Calculated properties

## monoclinic HfO2 (space group P21/c), C on O's site next to Ta on Hf's site, charge +3, at a 3-fold site of O, C1 symmetry, local vibrational mode: the only one, mainly a stretch of Ta-C
r²SCAN results
remark: the structure may be metastable in r2SCAN
share of the mode's kinetic energy (on the defect's C): 0.87
share of the mode's kinetic energy (on an O 1.51 Å from the defect's C): 0.04
share of the mode's kinetic energy (on an O 1.52 Å from the defect's C): 0.03

## 4H-silicon carbide (space group #186), B_{Si}–C_{Si}, 4H polytype, charge +1, C1 symmetry, local vibrational mode: the 5th highest of 5 found about its light atoms, mostly of atoms other than the defect's C and B, in a phonon gap
r²SCAN results
remark: the structure may be metastable in r2SCAN; the structure changed as it relaxed; further local modes may be missing
share of the mode's kinetic energy (on a C 1.63 Å from the defect's B, the higher in share of 2 such): 0.31
share of the mode's kinetic energy (on a C 1.63 Å from the defect's B, the lower in share of 2 such): 0.16
share of the mode's kinetic energy (on a C 1.85 Å from the defect's C): 0.06
share of the mode's kinetic energy (on a C 1.62 Å from the defect's C): 0.06
share of the mode's kinetic energy (on the defect's B): 0.06
share of the mode's kinetic energy (on a C 1.64 Å from the defect's B): 0.05

## low quartz (silicon dioxide), N_{O}–Sn_{Si}, charge 0, C1 symmetry, local vibrational mode: the only one, mainly a stretch of Si-N, in a phonon gap
r²SCAN results
share of the mode's kinetic energy (on the defect's N): 0.70
share of the mode's kinetic energy (on a Si 1.72 Å from the defect's N): 0.22
angle of the motion from the c axis (for the defect's N): 63 degrees

## beta-silicon nitride, C_{Si}–Hf_{Si}, charge -3, C1 symmetry, local vibrational mode: the 2nd highest of 2 found about its light atoms
r²SCAN results
remark: the defect has a further local mode, which wasn't calculated; may lie within the host's longitudinal optical band
share of the mode's kinetic energy (on the defect's C): 0.46
share of the mode's kinetic energy (on an N 1.43 Å from the defect's C): 0.36
share of the mode's kinetic energy (on an N 1.38 Å from the defect's C): 0.10
angle of the motion from the c axis (for the defect's C): 78 degrees

## wurtzite GaN (space group P63mc), Si on Ga's site next to interstitial H, charge 0, Cs symmetry, local vibrational mode: the highest of 11, mainly a stretch of Si-H
r²SCAN results
share of the mode's kinetic energy (on the defect's H): 0.97
angle of the motion from the c axis (for the defect's H): 72 degrees

## silicon, C_{i}–H_{i}, charge 0, C1 symmetry, local vibrational mode: the 3rd highest of 7, a bend or wag of H across its bond to C
r²SCAN results
share of the mode's kinetic energy (on the defect's H): 0.90
share of the mode's kinetic energy (on the defect's C): 0.08
angle of the motion from a ⟨100⟩ direction (for the defect's H): 15 degrees

## h-boron nitride (space group #194), B_{N}–H_{i}, at the measured lattice, charge -1, Cs symmetry, local vibrational mode: the only one, mainly a stretch of B-H
r²SCAN results
share of the mode's kinetic energy (on the defect's H): 0.92
share of the mode's kinetic energy (on the defect's B): 0.08
angle of the motion from the c axis (for the defect's H): 43 degrees

## α-Al2O3 (space group R-3c), C on Al's site next to a vacancy of Al, charge -2, C3 symmetry, local vibrational mode: the 2nd highest of 2, mostly of atoms other than the defect's C
r²SCAN results
share of the mode's kinetic energy (on an O 1.29 Å from the defect's C, the highest in share of 3 such): 0.33
share of the mode's kinetic energy (on an O 1.29 Å from the defect's C, the 2nd highest in share of 3 such): 0.33
share of the mode's kinetic energy (on an O 1.29 Å from the defect's C, the 3rd highest in share of 3 such): 0.33